Simulation summary

incoming O atom adsorbed on Mo(110) with 8.9 Cl per nm² already on the surface, cell cross-section 1.12 nm^2 by r2SCAN+rVV10//rev-vdW-DF2 (remark: the same calculation in rev-vdW-DF2 missed its lab check on clean surfaces; the layer rearranges into a higher form than its reference, and a lower one may exist) => formation energy (against H2O(g) and H2(g)) -1.14 eV, change in adsorption energy from the clean surface (positive if weaker) 0.78 eV
CH₃C(C)C(CC)CHCHCC_ads on ruthenium (0001) by rev-vdW-DF2 (remark: this method missed its lab check) => formation energy (against CH4(g) and H2(g)) 10.33 eV
O_i in a-InGaZnO₄, at a site where it rests at charge 0 as a peroxide ion, with O bonded to Ga at 2.00 Å, Zn at 2.28 Å, and O bonded to Ga at 1.93 Å, Zn at 2.14 Å, In at 2.43 Å, Fermi level at the conduction band minimum, against ½O2 by DFT (r2SCAN) (remark: a learned potential made the glass; not checked against measurements, and a related check on crystals missed; a single hole may be bound too weakly; one site in one model; a lower form of another sort isn't counted) => formation energy (charge -1) 0.42 eV